* monoclinic BaAg12 [C2/m, no. 12]: BEEF-vdW (remark: doubtful) density of states within about 0.4 eV of the Fermi level 0.277 states/eV per atom
* hexagonal Ta2V3Rh [P63/mmc, no. 194]: r²SCAN lattice constant a 4.989 Å, lattice constant c 8.335 Å
* Ti2PdNiSi4 [Pm], Zr substituting for Ti (7-fold site), 1 in 8: r²SCAN substitution energy -0.34 eV
* tetragonal Pd2AuZn [P4/mmm, no. 123]: r²SCAN density of states within about 0.4 eV of the Fermi level 0.465 states/eV per atom, shear modulus (Hill average) 40.78 GPa, Young's modulus (Hill average) 112.8 GPa, elastic constant C11 209.8 GPa, elastic constant C12 113.2 GPa, elastic constant C13 157.8 GPa
* rhombohedral Y4Zn3Al(10-10) [R-3m, no. 166], 5.8 Å thick film: r2SCAN+D3(BJ) density of states within about 0.2 eV of the Fermi level 0.852 states/eV per atom
* tetragonal Ca4FeO5(110) [I4/m, no. 87], 10.4 Å thick film: r²SCAN density of states within about 0.2 eV of the Fermi level 0.146 states/eV per atom, spin polarisation near the Fermi level -56.19 %
* orthorhombic ordered W0.25Mo0.75STe [Pmm2, no. 25], neutral point defect Mo_Te (next to 3 Mo), 24-site supercell, all Δμ = 0 relative to the elemental phases: r²SCAN (remark: doubtful: it includes the strain energy of another functional's geometry) formation energy 4.26 eV
* Ti6Sn2O [Fm-3m]: PBEsol (remark: doubtful: the cell is unstable against strain in DFT) elastic constant C11 111.3 GPa, elastic constant C12 158.1 GPa, elastic constant C44 65.75 GPa